Simulation summary

[DFT-r2SCAN] Ba₃Ir₂LaO₉ (space group C2/c): Ir–O nearest-neighbor distance = 1.94 Å, La–O nearest-neighbor distance = 2.33 Å, Ba–O nearest-neighbor distance = 2.76 Å
[r2SCAN+U] schafarzikite-type NiO₄Sb₂: Sb–O nearest-neighbor distance = 1.94 Å, Ni–O nearest-neighbor distance = 2.06 Å
[DFT-r2SCAN] BaMn3(PO4)3 (space group Imma): P–O nearest-neighbor distance = 1.52 Å, Mn–O nearest-neighbor distance = 1.98 Å, Ba–O nearest-neighbor distance = 2.73 Å
[r2SCAN+rVV10] C₆H₆Cl₂KNO₃S (space group P2₁/c): O–H nearest-neighbor distance = 0.98 Å, C–H nearest-neighbor distance = 1.08 Å, dNN(C–C) = 1.39 Å, O–S nearest-neighbor distance = 1.46 Å, N–S nearest-neighbor distance = 1.60 Å, C–Cl nearest-neighbor distance = 1.73 Å
[r2SCAN+rVV10] MgCd4S5 (space group R3m): Mg–S nearest-neighbor distance = 2.44 Å, Cd–S nearest-neighbor distance = 2.53 Å
[DFT-r2SCAN] orthorhombic Ba2SiO4 (space group Pnma): Si–O nearest-neighbor distance = 1.63 Å, Ba–O nearest-neighbor distance = 2.64 Å
[r2SCAN+rVV10] PdSO3 (space group P21/m): S–O nearest-neighbor distance = 1.51 Å, Pd–O nearest-neighbor distance = 2.02 Å
[r2SCAN+U] BiNiO₃ (space group P-1): Ni–O nearest-neighbor distance = 2.02 Å, Bi–O nearest-neighbor distance = 2.08 Å
[DFT-r2SCAN] orthorhombic LaO₃Y: Y–O nearest-neighbor distance = 2.24 Å, La–O nearest-neighbor distance = 2.37 Å
[r2SCAN+rVV10] cristobalite-like GeSe2 (space group I-42d): Ge–Se nearest-neighbor distance = 2.37 Å
[DFT-r2SCAN] Bi₂NiO₆ (space group P4₂/mnm): Ni–O nearest-neighbor distance = 2.03 Å, Bi–O nearest-neighbor distance = 2.11 Å
[r2SCAN+U] β-MnO₂: Mn–O nearest-neighbor distance = 1.88 Å
[r2SCAN+rVV10] Ba₂NiPt (space group R3m): Ni–Pt nearest-neighbor distance = 2.51 Å, Ba–Ni nearest-neighbor distance = 3.24 Å, Ba–Pt nearest-neighbor distance = 3.24 Å
[DFT-r2SCAN] Ba₄Co₃O₁₂Y (space group C2/m): Co–O nearest-neighbor distance = 1.81 Å, Y–O nearest-neighbor distance = 2.19 Å, Ba–O nearest-neighbor distance = 2.88 Å
[r2SCAN+rVV10] Re2TeSeS2 (space group P-1): Re–S nearest-neighbor distance = 2.30 Å, Re–Se nearest-neighbor distance = 2.49 Å, Re–Te nearest-neighbor distance = 2.75 Å
[r2SCAN+rVV10] AcBrH₂ (space group P-3m1): Ac–H nearest-neighbor distance = 2.45 Å, H–Br nearest-neighbor distance = 3.13 Å